Simulation summary

Q: What does PBEsol give for Na<sub>2</sub>RbCsS<sub>2</sub> (space group P4mm, No. 99)?
A: The V/N is 28.4 Å³ per atom.

Q: What does r²SCAN give for Al<sub>2</sub>In<sub>3</sub>N<sub>3</sub>P<sub>2</sub> (space group Cm, No. 8)?
A: The formation energy per atom is -0.45 eV/atom.

Task: estimate the MACE-MPA-0 (machine-learned potential) result for β-beryllium oxide (+4.5% biaxial strain in the (110) plane).
Answer: E<sub>strained</sub> − E<sub>unstrained</sub> 37.00 meV per atom and avg. in-plane stress (+ = tension) 17.17 GPa

Task: estimate the HISS result for SrCa2F6 (space group P-31m).
Answer: computed smallest direct gap 9.978 eV

Task: estimate the HSE06 result for RuAg4 (space group R-3m).
Answer: computed E<sub>gap</sub> 0.00 eV

Task: estimate the PET-OMAD-S (machine-learned potential) result for NbRbS<sub>3</sub> (space group Amm2, No. 38).
Answer: bulk modulus 44 GPa

Task: estimate the SevenNet-0 (machine-learned potential) result for SnHfSi2O7 (space group C2).
Answer: bulk modulus 120 GPa

Q: What does LDA give for InCuSiTe<sub>4</sub> (space group I-4, No. 82) (remark: without LO-TO splitting)?
A: The maximum zone-center phonon frequency (no LO-TO splitting) is 349 cm^-1.

Task: estimate the SevenNet-l3i5 (machine-learned potential) result for NbVW2 (space group P4/mmm).
Answer: V/N 15.9 Å³ per atom

Q: What does HSE06 give for CrS (chromium(II) sulfide) (space group P6<sub>3</sub>/mmc, No. 194) (remark: not the ground state)?
A: The average DOS within approximately ±0.2 eV of the Fermi level is 0.262 states/eV per atom, the spin polarization near E<sub>F</sub> is 99.99 % and the maximum atom-resolved spin moment is 3.807 μB.
In experiments on CrS (monoclinic, C2/c), the ordered moment is 3.4 μB (for Cr, neutron diffraction).

Q: What does PBEsol give for Mg2HfZr3In6 (space group I4mm)?
A: The average DOS within approximately ±0.4 eV of the Fermi level is 0.559 states/eV per atom and the maximum phonon frequency at Γ (simulation cell) is 227.1 cm^-1.

Task: estimate the HSE06 result for RuTa<sub>5</sub> (space group Cmmm, No. 65).
Answer: V/N 17.1 Å³ per atom

Task: estimate the optB88-vdW result for Li2Ca2SbBi (space group P-6m2).
Answer: lowest ω<sub>opt</sub>(Γ) (< 0 if imaginary) -78.70 cm^-1

Q: What does PBEsol give for CdPd<sub>5</sub>As (space group P4/mmm, No. 123)?
A: The basal-plane resistivity due to electron-phonon scattering at 300 K is 9.315 micro-ohm cm, the phonon contribution to the c-axis resistivity at 300 K is 7.654 micro-ohm cm, the λ is 0.179 and the 300 K electron mean free path is 17.86 nm.

Q: What does PBEsol give for ZnBaAsF (space group P4/nmm, No. 129) (remark: doubtful: the k-mesh, or the interpolation on it, may be too coarse)?
A: The lowest ω<sub>opt</sub>(Γ) (< 0 if imaginary) is 37.03 cm^-1.

Q: What does PET-MAD-S 1.6 (machine-learned potential) give for In<sub>2</sub>Al<sub>5</sub>As<sub>5</sub>Bi<sub>2</sub> (space group R3m, No. 160)?
A: The formation energy per atom is -0.34 eV/atom.